DFT results

| compound | symmetry | method | volume [Å³/atom] |
|---|---|---|---|
| Cd$_{4}$SeTe$_{3}$ | Amm2, No. 38 | r²SCAN0 | 33 |
| Bi$_{4}$PtNiRu$_{2}$Ti$_{4}$ | I$\bar{4}$, No. 82 | GGA-PBEsol | 20 |
| Mo$_{5}$Ta$_{7}$W$_{4}$ | P$\bar{4}$3m, No. 215 | MS-PBEl | 16 |
| MgCa$_{2}$PAs | Cmc2$_{1}$, No. 36 | GGA-PBEsol | 24 |